DFT results

| Crystal | Space group | Functional | Remark | Heat of formation [eV per atom] |
|---|---|---|---|---|
| barium gallium oxide Ba$_3$GaO | Pm$\bar{3}$m | TPSS | - | -1.20 |
| C$_2$P$_2$Ta$_3$Ti | P3m1 | HSE06 | - | -1.01 |
| cesium aluminum silicide CsAlSi | P6$_3$/mmc | PET-OMat-S+D3(BJ) (machine-learned potential) | - | 0.03 |
| P$_2$SiZr | Pm | PBEsol | - | -0.86 |
| intermetallic W$_2$IrRh | Cmmm | HSE06 | doubtful: it includes the strain energy of another functional's geometry | -0.28 |
| ordered Ge$_{0.2}$Si$_{0.8}$C | P3m1 | r2SCAN | - | -0.21 |
| intermetallic SrCa$_2$Ga$_3$ | P4/mmm | r2SCAN | - | -0.44 |
| cadmium mercury zinc telluride CdHgZn$_2$Te$_4$ | Cm | PBEsol | - | -0.31 |
| Co2PdSi2 | P4/mbm | LDA | - | -0.65 |
| MgCo4Te2Se3 | P1 | PET-OMat-S (machine-learned potential) | - | -0.17 |
| mercury lead sulfide HgPbS$_2$ | Cm | r2SCAN+rVV10 | - | -0.37 |
| Al$_2$Ga$_3$PSb$_4$ | R3m | revTPSS | doubtful: it includes the strain energy of another functional's geometry | -0.10 |
| barium calcium zinc germanide BaCaZn$_2$Ge$_2$ | Imm2 | PET-OMat-S (machine-learned potential) | - | -0.48 |
| strontium magnesium zinc germanide SrMgZn$_2$Ge$_2$ | P$\bar{3}$m1 | HSE06 | - | -0.35 |
| Mo2RhCu | P4/mmm | PBEsol | - | 0.07 |
| O$_5$SbV | P4/nmm | vdW-DF2 | - | -1.74 |